Formula	Theory	Remark	Result
amorphous Al0.48Ta0.28Si0.24O1.9	DFT-r2SCAN	a learned potential made the glass	per-atom formation energy -3.001 eV per atom
amorphous Si68Ca26Mg6 oxide	r2SCAN+rVV10	a learned potential made the glass	mass density 2.564 g/cm3; elastic modulus (E) 66.423 GPa; average cation coordination number 4.551; mean bond length 1.907 Å; energy of formation ΔEf -3.083 eV per atom